Within rev-vdW-DF2, the CH3C(C)C(CH2)(CH3)O + O → CH3C(C)C(CH)(CH3)O + OH reaction with all species adsorbed on Ru(0001) is found to have a C-H distance in the transition state (breaking bond) of 1.59 Å, a H-O distance in the transition state (forming bond) of 1.25 Å, a magnitude of the transition state's imaginary frequency (rigid slab) of 1567 cm-1, a net Bader charge on the adsorbate in the transition state of -1.90 e and a zero-point correction to the forward barrier of -0.15 eV.

Within optB88-vdW//rev-vdW-DF2, AlH on Al/Ni-terminated NiAl(110) (remark: the same calculation in rev-vdW-DF2 missed its lab check) is found to have a formation energy (against Al(s) and H2(g)) of -0.50 eV.

Within DD-RSH-CAM, a phosphorus interstitial in B-tantala (remark: this charge state isn't settled) is found to have a distance from the P atom to its nearest neighbour, O (charge +5) of 1.53 Å, a distance from the P atom to its nearest neighbour, O (charge +3) of 1.52 Å, a distance from the P atom to its nearest neighbour, O (charge -1) of 1.85 Å and a distance from the P atom to its nearest neighbour, O (charge -3) of 2.40 Å.

The reaction O-AlMe2* + H2O → O-AlMe(OH)* + CH4 (co-reactant's ligand exchange; following O-H* + AlMe3 → O-AlMe2* + CH4; the grafted Al is bonded to one O and one OH of the surface) on α-cristobalite SiO2(101) with 4.9 single silanols per nm² (1.63 nm² cell) was studied in RPBE//r2SCAN+rVV10 (remark: not checked against measurements), where its adsorption energy before reaction (negative if bound) equals -0.72 eV, its reaction energy (from the separated reactants to the separated products) equals -1.50 eV, its reaction energy (from the separated reactants to the separated products, at the best site found) equals -1.82 eV and its reaction energy (from the separated reactants to the adsorbed products, before desorption) equals -1.03 eV.

Within LAK on r2SCAN geometries, a Zn atom (bonded to 4 O; 3.57 Å from the defect) at interstitial H (charge -1; as H on metal; nearest metals Zn at 1.7 Å, Zn at 1.8 Å, In at 2.7 Å, Zn at 2.7 Å and Zn at 2.9 Å) in amorphous In-Zn oxide (In:Zn = 1:3) (remark: such values missed their lab check; a learned potential made the glass; usually not the lowest form at this charge) is found to have a quadrupole coupling C_Q of ⁶⁷Zn of -25.3 MHz.

A surface Ti atom (bonded to H and 8 Si, and to C and Zn of the adsorbate; 0.1 Å above the adsorbate-free surface's top heavy atom; one of 2 alike) beside intact adsorbed ZnEt2 on TiSi2(001) (Strukturbericht C54, clean surface) (coverage 0.64 × 10¹⁴ cm⁻²) was studied in RPBE ΔSCF on r2SCAN+rVV10 geometries (remark: its lab check passed, but had no case like this; the thin slab distorts; the surface is metastable, as it has a lower form; its calibration, in a metal, may not carry over), where its core-level Ti 2p3/2 binding energy (from the Fermi level, calibrated to one measured line) equals 454.06 eV.

Y-doped ferroelectric ZrO2 (Pca21, 6.25% cation substitution, 1.56% of O sites vacant for charge compensation) with dopants filling adjacent (001) cation planes one after another (σ = 0, Zr30Y2O63 supercell) was studied in r2SCAN+rVV10, where its mean Bader charge of Y equals 2.24 e, its mean Bader charge of Zr equals 2.69 e and its mean Bader charge of O equals -1.35 e.

Zinc-site lithium next to indium-site tungsten in InGaZnO4 (IGZO) [P2/m] (Ga and Zn arranged in rows, +2 charge state, 6-fold oxygen-coordinated In site, bond lengths 2.15 to 2.21 Å) was studied in r²SCAN, where its Bader charge of In (one atom 3.1 Å from the defect's centre) equals 1.94 e, its Bader charge of Zn (one atom 3.7 Å from the defect's centre) equals 1.34 e, its Bader charge of O (one atom 3.8 Å from the defect's centre) equals -1.27 e, its Bader charge of In (one atom 3.8 Å from the defect's centre) equals 1.95 e, its Bader charge of O (one atom 3.9 Å from the defect's centre) equals -1.31 e and its Bader charge of Zn (one atom 4.1 Å from the defect's centre) equals 1.34 e.

Within DD-r2SCAN, Na on Mg's site next to a vacancy of Mg in MgO [Fm-3m] (in its lowest form at each charge) (remark: not checked against measurements) is found to have a relaxation volume (charge +1, Fermi level at the valence band top) of 8.8 Å³ and a relaxation volume (charge +1, Fermi level at the conduction band bottom) of 19.2 Å³.

The reaction [C2H3O2]* + Hf(NMe2)4 → NMe2* + [C2H3O2]Hf(NMe2)3* (Hf(NMe2)4 = tetrakis(dimethylamido)hafnium) at a full inhibitor layer of acetic acid (bound by AcOH + OH* → C2H3O2* + H2O; 5.4 per nm²), less one molecule per cell, on amorphous Al2O3 film surface with an areal OH density of 7.2/nm² (lateral cell area: 1.11 nm²) was studied in r2SCAN+rVV10 (remark: one patch of a glass that a learned potential made; the reference layer relaxed to a lower form; the slab has a lower form), where its reacting Hf-O distance at the transition state equals 3.52 Å, its reacting N-Al distance at the transition state equals 2.61 Å, its reacting Hf-N distance at the transition state equals 2.25 Å and its reacting O-Al distance at the transition state equals 1.88 Å.

The reaction [C4H3N]H* + MoCl5 → [C4H3N]MoCl4* + HCl at a full inhibitor layer of pyrrole (bound by pyrrole → C4H4N* + ½ H2; 4.7 per nm²) on W(110) (clean surface) (1.48 nm² surface unit cell, gas-phase pressure of 10 Pa) was studied in transition-state theory on rev-vdW-DF2//r2SCAN+rVV10 (remark: not checked against measurements; each molecule is taken to wait as the bound ion; from a constrained structure, not a true saddle; the adsorbed precursor is ionized, so this holds only at about one per cell; with estimated vibrations), where its Arrhenius activation energy of the reaction from the adsorbed state (400 °C) equals 1.34 eV and its log10 of the rate constant of the reaction from the adsorbed state in s⁻¹ (400 °C) equals 1.4.

Within transition-state theory on r2SCAN+rVV10, the reaction thiophene → C4H3S* + H* (by C-H scission, with the H going to the surface's N) on pristine (100) surface of TiN (1.16 nm² surface unit cell, gas-phase pressure of 10 Pa) (remark: this method missed its lab check on sticking probabilities; its electronic state is in doubt; with estimated vibrations) is found to have a log10 of the prefactor of the reaction from the adsorbed state in s⁻¹ (250 °C) of 13.7 and a log10 of the rate constant of the reaction from the adsorbed state in s⁻¹ (250 °C) of -1.8.